First-principles data

r²SCAN+rVV10 predicts that the reaction N-H* + SiH4 → N-SiH3* + H2 (first ligand exchange) on NH2/NH-terminated β-Si3N4(0001) (6.0 NH2 nm⁻², 6.0 NH nm⁻²) (1.50 nm² simulation cell) has a Bader partial charge of the reacting nitrogen atom at the transition state of -1.85 e and a Bader partial charge of the reacting silicon atom at the transition state of 2.86 e.